First-principles data

According to SCAN+rVV10, tetragonal Nb5S2(110) (I4/mmm, No. 139) (4.7 Å film) (remark: doubtful: it includes the strain energy of another functional's geometry) has a surface energy per unit area of 1.77 J m⁻².

At the DFT-PBEsol level, a niobium substitutional on tantalum in orthorhombic CsB2TaO6 (Pmn2_1, No. 31) (1 in 4) shows a substitutional energy of 0.72 eV.

According to HSE12, a tellurium substitutional on chlorine in a sheet of MnSn2O2Cl2 (1 in 10) (remark: not the ground state) has a theoretical gap between the highest occupied and lowest unoccupied levels of 0.784 eV, a net μ_spin per cell of 24 μ_B and a max. atomic spin moment ms of 4.581 μ_B.

According to SevenNet-l3i5 (machine-learned potential), a neutral Al vacancy in VCo9Al2 (P4/mmm) (48-atom cell, from the pure elements) has an E_form of 2.30 eV.

At the SCAN+rVV10 level, a selenium substitutional on tellurium (site 8 of 8) in triclinic TiHf2NbTe8 (P1, No. 1) (1 in 16) (remark: doubtful: the cell isn't fully relaxed) shows an average DOS within approximately ±0.4 eV of the Fermi level of 0.431 states/eV per atom.

At the HISS level, Ca2Pt3PdAl4 (P-4m2) shows an average DOS within approximately ±0.4 eV of the Fermi level of 0.360 states/eV per atom.

According to DFT-PBEsol, tetragonal Ir4Pt2Al3Co3 (I4/mmm, No. 139) has a mass per unit volume of 14.91 g/cm³, a mean nearest-neighbour (NN) spacing of 2.603 Å, an a of 3.854 Å, a c of 21.25 Å, an average distance between Al and its 12 nearest neighbours of 2.653 Å and an average distance between Co and its 12 nearest neighbours of 2.653 Å.

At the DFT (r2SCAN) level, tetragonal Y2NbVSe8 (I-4, No. 82) shows a harmonic mean of the directional hole effective masses of 0.891 m₀.

At the BEEF-vdW level, a neutral nickel-on-chromium antisite in tetragonal CrNi9Cu2 (P4/mmm, No. 123) (48-atom cell) shows an average DOS within approximately ±0.4 eV of the Fermi level of 1.394 states/eV per atom, a spin polarization near the Fermi level of -26.97 % and a max. atomic spin moment ms of 1.782 μ_B.

According to hybrid DFT (HSE06), a cadmium substitutional on zinc in rhombohedral Cu4Zn3 (R-3, No. 148) (1 in 12) has a substitutional energy of 0.37 eV.

According to mBJ, an iridium substitutional on antimony (site 1 of 2) in orthorhombic calcium pyroantimonate (Ca2Sb2O7) (Imma, No. 74) (1 in 8) has a theoretical largest spacing between adjacent energy levels near the Fermi level of 1.499 eV and a theoretical gap between the highest occupied and lowest unoccupied levels of 1.499 eV. Experimentally, undoped Ca2Sb2O7 (weberite, Imma) has a band gap of 3.9 eV.

According to hybrid DFT (HSE06), a neutral selenium-site vacancy (site 1 of 2) in triclinic Hg4SSe2Te (P1, No. 1) (32-atom cell) has a theoretical largest spacing between adjacent energy levels near the Fermi level of 0.769 eV and a theoretical gap between the highest occupied and lowest unoccupied levels of 0.769 eV.

At the hybrid DFT (HSE06) level, Si substituting for S in InS (Pnnm) (1 in 16) (remark: doubtful: it includes the strain energy of another functional's geometry) shows a substitutional energy of 2.71 eV.

According to DFT (r2SCAN), rhombohedral Ca4Zr3TaN8 (R-3m, No. 166) has an average DOS within approximately ±0.4 eV of the Fermi level of 0.131 states/eV per atom.

At the PET-OMat-S (machine-learned potential) level, cubic Co4InO8(001) (F-43m, No. 216) (12.2 Å film) shows a surface energy per unit area of 0.63 J m⁻².

At the mBEEF level, a neutral nitrogen interstitial defect in tetragonal NiAu2Zn (P4/mmm, No. 123) (32-atom cell, from the pure elements) (remark: doubtful: it includes the strain energy of another functional's geometry) shows an E_form of 2.30 eV.